CuNiPtTe₃ (copper nickel platinum telluride) (C2/m, no. 12) was studied in r2SCAN+rVV10, where its bulk modulus equals 47 GPa.
Hf₃CoCu₃Si₂ (hafnium cobalt copper silicide) (P6̄2m, no. 189) was studied in r2SCAN+rVV10, where its bulk modulus equals 162 GPa.
Within r2SCAN+U, CoGe₂O₆ (P4₂/mnm, no. 136) is found to have a bulk modulus of 255 GPa.
GeSi5C6 (P-4m2) was studied in r2SCAN+rVV10, where its bulk modulus equals 223 GPa.
Li7MgSi8O7N9 (P1) was studied in r2SCAN+rVV10, where its bulk modulus equals 121 GPa.
Li₇BiS₂ (lithium bismuth sulfide) (Pnma, no. 62) was studied in r2SCAN+rVV10, where its bulk modulus equals 36 GPa.
Ho₂MgTe₄ (holmium magnesium telluride) (Fd3̄m, no. 227) was studied in r2SCAN meta-GGA, where its bulk modulus equals 44 GPa.
Lu2O2S (P63/mmc) was studied in r2SCAN meta-GGA, where its bulk modulus equals 138 GPa.